titanium niobium germanide (Ti3Nb2Ge3) (P63/mcm, No. 193), neutral Nb-on-Ti antisite (Nb_Ti), 32-atom supercell | GGA-PBEsol | mean density of states in a window of roughly ±0.4 eV centred on E_F: 0.743 states/eV per atom
BaMnCO3F2 (P63/m), N substituting for O, 1 in 18 | HSE | calculated largest gap near E_F: 2.450 eV | calculated HOMO-LUMO gap: 2.450 eV | total spin moment m_s of the cell: 29 μB | maximum atom-resolved spin moment: 4.366 μB